Computed values

Task: estimate the HSE06 result for N_{O} in anatase TiO2 (charge 0, spin 1/2, about C2v symmetry, nucleus: Ti with 5 O at 1.92 to 2.00 Å and 1 N at 1.98 Å, 1.98 Å from the atom with the most spin, mean of 2 alike) (remark: this charge is never the stable one).
Answer: PAW-sphere p spin population of the atom -0.002 electrons and d contribution to the site's PAW-sphere spin magnetisation -0.021 electrons